DFT results

| Compound | Space group | Functional | Result |
|---|---|---|---|
| Ge₂Si | Imma, No. 74 | DFT-r2SCAN | unit-cell parameter a 3.951 Å; b 11.86 Å; cell parameter along the c axis 5.591 Å; D_calc 4.396 g/cm³; mean nearest-neighbor separation 2.395 Å; mean nearest-neighbour (NN) distance of germanium for a coordination number of 4 2.436 Å |
| ordered Mg₀.₂Cd₀.₂Hg₀.₆Te | R3m, No. 160 | PET-OMat-S (machine-learned potential) | V/N 36.4 Å3/atom |